Ge4Sc5 [Pnma], (100) surface plane; r2SCAN; E_surf: 1.37 J m-2
F4Li2Mg [Pbam]; r²SCAN+rVV10; net magnetic moment μ: 0.00 μB per atom
ordered Mg0.5Hg0.5SnAs2 [I-4]; G0W0 from HSE06 with spin-orbit coupling; signed inversion gap at the G0W0 level (negative when bands are inverted): 0.45 eV; G0W0 class margin: 0.45 eV
Ag5Al2Mg [Immm], (101) surface plane; r2SCAN; E_surf: 0.83 J m-2
YPo [Fm-3m]; r2SCAN; crystal density: 7.78 g cm⁻³; decomposition energy ΔEd (compound minus competing phases): 79 meV/atom; cohesive energy: 4.27 eV atom⁻¹; total density of states (TDOS) at EF: 0.69 per eV per atom
NaSmTe2 [R-3m], temperature: 300; r2SCAN; κL along the highest-κ direction at 300 K (r2SCAN, BTE): 2.35 W m⁻¹ K⁻¹; directionally averaged lattice thermal conductivity κl at 300 K for a monoisotopic composition (Peierls–Boltzmann equation, r2SCAN): 1.93 W m⁻¹ K⁻¹; four-phonon scattering fraction for heat-carrying modes at 300 K from the Boltzmann transport equation with r2SCAN: 15.0 %; phonon mean free path at 50% cumulative lattice thermal conductivity at 300 K (BTE, r2SCAN): 15.2 nm; lattice contribution to the thermal conductivity along a at 300 K (Boltzmann transport, r2SCAN functional): 2.35 W m⁻¹ K⁻¹; lattice thermal cond. κ_latt ∥ b (T = 300 K, r2SCAN, Boltzmann eq.): 2.35 W m⁻¹ K⁻¹
CdPt7Si2 [I4/mmm]; linear response in r²SCAN; electron-phonon coupling constant λ (r2SCAN): 0.28
CaMg5Bi4 [P-3m1]; r²SCAN+rVV10; net magnetic moment μ: 0.00 μB per atom
Mg2N3Sb [C2/m]; HSE06; mean atomic volume: 10.6 Å^3/atom
ordered ZnSe0.2S0.8 [I-4]; HSE06; calculated Eg: 3.21 eV
Br4CuTl2 [P4/mmm]; Meep, on r²SCAN with the gap of HSE06; wire-grid polarizer extinction ratio at 193 nm: 35.4 dB; transmission of the wire grid at 193 nm: 26 %
Ca2Ga2O5 [Pbca], (011) surface plane; r2SCAN; E_surf: 1.27 J m-2